Computed values

Formula; Space group; Theory; Volume per atom [Å³/atom]
RbBr2; C2/m; SG4; 41.3